Computed values

Formula & Case & Method & Remark & Al 2p3/2 binding energy (referenced to the vacuum level of the adsorbate-free surface, calibrated to one measured line) [eV] \\
\hline
clean (0001) face of Al₂O₃ in the alpha phase & surface Al atom (bonded to 3 O, and to N of the adsorbate; 0.4 Å above the adsorbate-free surface's top heavy atom; Al-O 1.72 to 1.73 Å, Al-adsorbate N 1.99 Å) beside intact adsorbed Ta(NMe2)5, coverage 0.73 × 10¹⁴ cm⁻² & HSE06 ΔSCF on r2SCAN+rVV10 geometries & its lab check passed, but had no case like this; partly dissociated, with a bond stretched by over 18%; its calibration, in a metal, may not carry over; at best metastable, as a reacted form is lower & 77.96 \\